{"compound": "InGaZnO4", "space_group": "P2/m", "system": "W on In's site next to a vacancy of In, Ga and Zn ordered in rows, charge +2, spin 1, on the In site with 6 O at a mean 2.19 Å and the In site with 6 O at a mean 2.19 Å, about C2 symmetry, nucleus: Ga with 5 O at 1.87 to 2.21 Å, 3.83 Å from the atom with the most spin, mean of 2 alike", "method": "HSE06", "remark": "the isotropic part lacks core polarization", "smallest-magnitude principal value of the ⁶⁹Ga hyperfine tensor [MHz]": -2.87, "intermediate-magnitude principal value of the ⁶⁹Ga hyperfine tensor [MHz]": -3.31, "largest-magnitude principal value of the ⁶⁹Ga hyperfine tensor [MHz]": -3.56}
{"compound": "β-Ga2O3", "system": "point defect V_Ga, charge +2, spin 3/2, on the Ga site with 4 O at a mean 1.84 Å, about C1 symmetry, nucleus: Ga with 6 O at 1.92 to 2.09 Å, 2.0 Å from the atom with the most spin", "method": "HSE06", "remark": "a lower, rearranged state exists; the state is in doubt; the ground state is unsure; the isotropic part lacks core polarization", "smallest-magnitude principal value of the ⁶⁹Ga hyperfine tensor [MHz]": -25.4, "intermediate-magnitude principal value of the ⁶⁹Ga hyperfine tensor [MHz]": -25.5, "largest-magnitude principal value of the ⁶⁹Ga hyperfine tensor [MHz]": -26.3}
{"compound": "alpha-GaN", "system": "(Si_Ga + V_Ga) complex, charge +1, spin 3/2, about C1 symmetry, nucleus: Ga with 4 N at 1.93 to 1.94 Å, 1.93 Å from the atom with the most spin", "method": "HSE06", "remark": "a state with opposed spins is lower; the ground state is unsure; the isotropic part lacks core polarization", "smallest-magnitude principal value of the ⁶⁹Ga hyperfine tensor [MHz]": -35.0, "intermediate-magnitude principal value of the ⁶⁹Ga hyperfine tensor [MHz]": -35.2, "largest-magnitude principal value of the ⁶⁹Ga hyperfine tensor [MHz]": -36.3}